First-principles data

InCaSrNaBr$_6$ (#146) | GGA-PBEsol | calculated min. direct gap: 3.277 eV
Al$_2$CO (#166) | GGA-PBEsol | Debye temperature from elastic constants: 937.7 K